According to DFT (PBEsol), Zr3Al2O in P4_132, no. 213 has a Poisson's ratio (Hill average) of 0.243, a longitudinal speed of sound in a polycrystal of 6.737 km/s, a transverse speed of sound in a polycrystal of 3.926 km/s and an elastic Debye temperature of 511.6 K.
At the r2SCAN meta-GGA level, Ga substituting for Al (9-fold site) in PdAl3 in Pnma (1 in 24) shows a density of states within about 0.4 eV of the Fermi level of 0.246 states/eV per atom.
At the HSE06 hybrid DFT level, Zr_Ta (site 2 of 3) in TiTa5C3 in R3, no. 146 (1 in 20) shows a substitution energy of 0.6 eV.
According to HSE06 hybrid DFT, a (001) film of YPt4Ge (about 14 Å thick (on the ordered crystal's own axes)) has a density of states within about 0.2 eV of the Fermi level of 0.280 states/eV per atom.
According to r2SCAN meta-GGA, Bi substituting for Se in CdSe in Fm-3m (1 in 16) has a lattice constant a of 5.730 Å, a mean distance from the doped site to its 6 nearest neighbours of 2.988 Å and a change in volume per atom of 2.375 %.
According to r2SCAN meta-GGA, the (101) surface plane of ordered Zr2Ge0.5Si0.5 in P4/mcc, no. 124 (8.3 Å film) has a mean distance to the nearest neighbour of 2.771 Å, a distance between the film's outermost nuclei of 6.752 Å and a shortest distance between two atoms of 2.664 Å.
According to rev-vdW-DF2, the (110) surface of HfTiMoNi in P4mm (11.2 Å film) (remark: doubtful: it includes the strain energy of another functional's geometry) has a surface energy of 2.3 J/m2.
According to DFT (PBEsol), V_Au^× (12-fold site) in Au5AgGa in P4/mmm, no. 123 (28-atom cell) has a density of states within about 0.4 eV of the Fermi level of 0.321 states/eV per atom.